elementary step CH₃CH₂I* ⟶ C₂H₅* + I* on a Ru(0001) surface precovered with trimethylenemethane, C(CH2)3, at 2.9 nm⁻², 1.02 nm² cell, tmm: trimethylenemethane
functional: optB88-vdW//rev-vdW-DF2
remark: the same calculation in rev-vdW-DF2 missed its lab check on clean surfaces' barriers
forward activation barrier from the adsorbed reactant: 1.13 eV
reverse activation barrier from the separately adsorbed products: 2.29 eV
transition-state level on the energy profile, with the gas-phase reactant as zero: 0.66 eV

reaction cyclo[C(CH3)(CHC(CH3)(O))OSi]* → SiC(CH3)(CHC(CH3)(O))(O)* on Rh(100)
functional: rev-vdW-DF2
remark: this method missed its lab check; further bonds break past the saddle
forward activation barrier from the adsorbed reactant: 2.12 eV

the reaction CH3CH(CH3)OH* → CH3C(CH3)OH* + H* on Mo(110) precovered with 4.5 N(CH3)2 per nm², 1.12 nm² cell
functional: r2SCAN+rVV10//rev-vdW-DF2
remark: the same calculation in rev-vdW-DF2 missed its lab check on clean surfaces' barriers; the layer rearranges into a higher form than its reference, and a lower one may exist
forward activation barrier from the adsorbed reactant: 1.72 eV
transition-state level on the energy profile, with the gas-phase reactant as zero: 1.35 eV

H-elimination step cyclo[C(CH₂CH₃)CH₂CH₂CH₂CH]* → cyclo[C(CH₂CH₃)CH₂CH₂CHCH]* + H* on an Ir(100) slab
functional: rev-vdW-DF2
remark: this method missed its lab check
forward activation barrier from the adsorbed reactant: 0.37 eV
transition-state level on the energy profile, with the gas-phase reactant as zero: -1.45 eV